crystal & system & theory & remark & areal density of contacts between nitrogen in the film and nickel in the electrode [per nm²] & minimum N(film)–Ni(electrode) interatomic distance d_min [angstrom] & interatomic distance averaged over N(film)···Ni(electrode) contacts [angstrom] & areal density of contacts between aluminum in the film and nickel in the electrode [per nm²] & minimum Al(film)–Ni(electrode) interatomic distance d_min [angstrom] & interatomic distance averaged over Al(film)···Ni(electrode) contacts [angstrom] \\
\hline
short-circuited NiAl(001)/AlN(0001)/NiAl(001) capacitor with a wurtzite film and Ni-terminated electrodes & 8 cation planes thick, CsCl-type NiAl strained to fit the film, abrupt single-domain model, at the interface that the polarization points away from & r²SCAN+rVV10 & not checked against measurements; the electrode is strained by up to 6.0% & 13.7 & 1.90 & 1.99 & 15.4 & 2.55 & 2.77 \\
a shorted capacitor of wurtzite AlN (0001) between Ni(110) electrodes & 8 cation planes thick, fcc Ni strained to fit the film, abrupt single-domain model, at the interface that the polarization points away from & r²SCAN+rVV10 & not checked against measurements & 13.5 & 1.89 & 2.01 & 15.0 & 2.47 & 2.69 \\